Simulation summary

harmonic transition-state theory on r2SCAN+rVV10//rev-vdW-DF2 predicts that HCOOH(a) → COOH(a) + H(a) on the Ru(10-11) facet (remark: the same calculation in rev-vdW-DF2 missed its lab check on barriers) has a log10 of the forward rate constant in s⁻¹ (200 °C) of 13.0, a log10 of the forward rate constant in s⁻¹ (300 °C) of 13.1, a log10 of the forward rate constant in s⁻¹ (400 °C) of 13.1, a log10 of the backward rate constant in s⁻¹ (300 °C, per site at unit coverages) of 4.1 and a log10 of the reaction probability per collision from the gas (300 °C) of 0.0. harmonic transition-state theory on RPBE//rev-vdW-DF2 predicts that the reaction Rh(EtCp)(chd)* → Rh(EtCp)* + chd* on Rh(111) (chd: 1,3-cyclohexadiene) (remark: a much lower path may exist; DFT didn't follow the whole path; the reactant is unbound in this method, so this means little) has a log10 of the forward rate constant in s⁻¹ (200 °C) of -15.9, a log10 of the forward rate constant in s⁻¹ (300 °C) of -10.9 and a log10 of the forward rate constant in s⁻¹ (400 °C) of -7.3. harmonic transition-state theory on RPBE//rev-vdW-DF2 predicts that the reaction Mo(CH2CHCH2)Cp(CO)2* → Mo(CH2CHCH2)(CO)2* + (Cp)* on Mo(110) (remark: it probably has a faster way to split; DFT didn't follow the whole path) has a log10 of the forward rate constant in s⁻¹ (200 °C) of -3.2, a log10 of the forward rate constant in s⁻¹ (300 °C) of -0.2, a log10 of the forward rate constant in s⁻¹ (400 °C) of 1.9, a log10 of the backward rate constant in s⁻¹ (300 °C, per site at unit coverages) of -4.7 and a log10 of the reaction probability per collision from the gas (300 °C) of -0.1.